Calculated properties

We ran r²SCAN on Ni₂Pt [P4/mmm] and found that its modulus of elasticity in shear is 89 GPa and its Young modulus is 236 GPa.